Calculated properties

Calculations on rhombohedral RbLaO₂(0001) deposited on hexagonal MoTe₂(0001) with r2SCAN+rVV10 yield an interfacial work of separation of 0.313 J/m^2, a smallest cross-interface atomic separation of 3.88 Å and an interfacial dipole shift of -2.83 eV.
With r²SCAN, we obtain for the interface between Ta₃Rh and a-HfO₂ (remark: a learned potential made the glass; this method failed a lab check: effective work function on HfO₂) an effective work function of 3.86 eV.
Calculations on the AlP(110)–GdSi interface with r2SCAN with HSE06 band edges (remark: this method failed a lab check: a barrier's change between two contacts on one III–V crystal; this method failed a lab check: a barrier's change between two nitrides or other such compounds on Si or Ge; 4f levels left out) yield an n-type Schottky barrier height of 0.677 eV and a p-type Schottky barrier height of 1.58 eV.
With r2SCAN+rVV10, we obtain for hexagonal MgTe(112̄0) deposited on cubic CaO(100) an interfacial work of separation of 0.523 J/m^2, a smallest cross-interface atomic separation of 2.05 Å and an interfacial dipole shift of 2.98 eV.